First-principles data

[PBEsol] tetragonal In₄HgPd (P4/mmm, no. 123), lattice fixed to that of PdZnIn₄: incompressibility = 93 GPa
[r2SCAN] cubic Sc₄SiTe₃ (Pm3̄m, no. 221): incompressibility = 72 GPa
[SevenNet-0 (machine-learned potential)] orthorhombic Rh₁₀VMn (Imm2, no. 44) (remark: not the ground state): incompressibility = 216 GPa
[MACE-MPA-0 (machine-learned potential)] trigonal Sn₄InAg₂Au (P3̄m1, no. 164): incompressibility = 50 GPa